With r2SCAN, we obtain for YBiO3 (R3c) an a-axis lattice thermal conductivity at 300 K (r2SCAN, phonon BTE) of 3.36 W/m·K, a κ_ph(300 K) parallel to b from the Peierls–Boltzmann equation at the r²SCAN level of 3.36 W/m·K, a c-axis lattice thermal conductivity at 300 K from the Boltzmann transport equation with r2SCAN of 3.45 W/m·K, a phonon mean-free-path at a normalised accumulated thermal conductivity of 0.5 at 300 K (Peierls–Boltzmann equation, r²SCAN) of 35.2 nm, an isotopically pure average lattice thermal conductivity at 300 K (r2SCAN, BTE) of 3.39 W/m·K and a proportion of heat-carrying phonon scattering due to four-phonon interactions in an r2SCAN BTE calculation at 300 K of 13.0 %. Calculations on BaBi4Si3O13 (P63) (temperature: 300) with Boltzmann equation in PET-MAD, on a structure that the potential relaxed and DFT didn't yield a mean ratio of phonon linewidth to phonon frequency at 300 K from the Boltzmann equation with MLIP force constants of 12.32 %.